Simulation summary

With r²SCAN, we obtain for an O_P-N_P pair in cubic indium phosphide (F-43m) (charge -1, C1 but nearly Cs symmetry, local vibrational mode: the 4th highest of 5) a proportion of the vibrational mode's kinetic energy localised on the oxygen of the defect of 0.88, a mode kinetic energy fraction on In at 2.20 Å from the defect's O of 0.03, a mode kinetic energy fraction on In at 2.18 Å from the defect's O of 0.02 and a displacement angle θ relative to ⟨110⟩ (defect O) of 9 deg.